r²SCAN predicts that an O atom (bonded to 3 Ga; 2.79 Å from the defect) at interstitial H (charge -1; as a hydroxyl; nearest metals Ga at 2.6 Å, Ga at 2.6 Å, Ga at 2.7 Å, Ga at 2.8 Å and Ga at 3.0 Å) in amorphous In-Ga oxide (In:Ga = 1:5) (remark: such values missed their lab check; a learned potential made the glass; metals trap two of the electrons, and in HSE06 such forms are almost never as stable as charge +1; includes a lasting rearrangement of the glass) has a quadrupole coupling C_Q of ¹⁷O of 6.04 MHz and a field-gradient asymmetry η of 0.62.
HSE06 on r2SCAN geometries gives an O atom (bonded to 3 In; 3.80 Å from the defect) at interstitial H (charge -1; as a hydroxyl; nearest metals In at 2.8 Å, In at 2.8 Å, In at 3.0 Å, In at 3.0 Å and In at 3.2 Å) in a-In-Ga-O (cation ratio In:Ga = 2:1) (remark: such values missed their lab check; a learned potential made the glass; metals trap two of the electrons, and in HSE06 such forms are almost never as stable as charge +1; includes a lasting rearrangement of the glass) a quadrupole coupling C_Q of ¹⁷O of 4.63 MHz.
r²SCAN gives an O atom (bonded to 2 Ga and 1 Zn; 3.72 Å from the defect) at an O vacancy (charge +2; the missing O was bonded to 1 Ga and 3 Zn; nearest metals Zn at 2.2 Å, Zn at 2.4 Å, Zn at 2.8 Å, Ga at 2.9 Å and Ga at 3.1 Å) in amorphous Ga-Zn oxide (Ga:Zn = 1:5) (remark: such values missed their lab check; a learned potential made the glass; includes a lasting rearrangement of the glass) a quadrupole coupling C_Q of ¹⁷O of 5.13 MHz and a field-gradient asymmetry η of 0.52.
HSE06 on r2SCAN geometries gives an O atom (bonded to 1 In and 2 Ga; 3.00 Å from the defect) at an O vacancy (charge 0; the missing O was bonded to 2 In and 1 Ga; nearest metals In at 1.8 Å, Ga at 1.8 Å, In at 2.5 Å, Ga at 3.6 Å and Ga at 3.6 Å) in a-In-Ga-O (cation ratio In:Ga = 1:2) (remark: such values missed their lab check; a learned potential made the glass) a quadrupole coupling C_Q of ¹⁷O of 6.56 MHz.
r2SCAN with semicore states predicts that an O atom (bonded to 3 In at 2.02 to 2.10 Å) in amorphous 3:2:1 indium-gallium-zinc oxide (quenched structure 7, no defects) (remark: such values missed their lab check; a learned potential made the glass) has a quadrupole coupling C_Q of ¹⁷O of 5.35 MHz.
r²SCAN gives an O atom (bonded to 3 Ga; 2.93 Å from the defect) at an O vacancy (charge +2; the missing O was bonded to 3 Ga; nearest metals Ga at 1.9 Å, Ga at 2.2 Å, Ga at 2.3 Å, Ga at 3.0 Å and Ga at 3.5 Å) in a-Ga-Zn-O (cation ratio Ga:Zn = 5:1) (remark: such values missed their lab check; a learned potential made the glass) a quadrupole coupling C_Q of ¹⁷O of 5.05 MHz and a field-gradient asymmetry η of 0.68.
r²SCAN gives an O atom (bonded to 1 Ga and 3 Zn; 3.24 Å from the defect) at an O vacancy holding two H (charge 0; as two H on metals; the missing O was bonded to 2 Ga and 1 Zn; nearest metals Ga at 1.8 Å, Ga at 1.9 Å, Zn at 2.4 Å, Zn at 2.6 Å and Ga at 3.4 Å) in a-Ga-Zn-O (cation ratio Ga:Zn = 1:1) (remark: such values missed their lab check; a learned potential made the glass; includes a lasting rearrangement of the glass) a quadrupole coupling C_Q of ¹⁷O of 1.64 MHz and a field-gradient asymmetry η of 0.59.
HSE06 on r2SCAN geometries predicts that an O atom (bonded to 1 Ga and 2 Zn; 3.45 Å from the defect) at an O vacancy with one H 2.1 Å away (charge +1; as H on metal; the missing O was bonded to 3 Ga; the metals nearest to the vacant site are Ga at 1.9 Å, Ga at 2.2 Å, Ga at 2.4 Å, Zn at 2.6 Å and Zn at 2.7 Å) in a-Ga-Zn-O (cation ratio Ga:Zn = 1:2) (remark: such values missed their lab check; a learned potential made the glass) has a quadrupole coupling C_Q of ¹⁷O of 5.22 MHz.
r²SCAN gives an O atom (bonded to 3 Ga; 2.63 Å from the defect) at an O vacancy holding two H (charge 0; as two H on metals; the missing O was bonded to 2 Ga and 1 Zn; nearest metals Ga at 1.7 Å, Zn at 1.8 Å, Ga at 2.1 Å, Ga at 3.0 Å and Ga at 3.3 Å) in amorphous Ga-Zn oxide (Ga:Zn = 2:1) (remark: such values missed their lab check; a learned potential made the glass) a quadrupole coupling C_Q of ¹⁷O of 5.36 MHz and a field-gradient asymmetry η of 0.43.
LAK on r2SCAN geometries predicts that an O atom (bonded to 3 In and 1 Zn; 2.88 Å from the defect) at interstitial H (charge +1; as a hydroxyl; nearest metals Zn at 2.4 Å, In at 2.5 Å, In at 2.6 Å, In at 2.7 Å and Zn at 2.8 Å) in a-In-Zn-O (cation ratio In:Zn = 2:1) (remark: such values missed their lab check; a learned potential made the glass) has a quadrupole coupling C_Q of ¹⁷O of 2.13 MHz.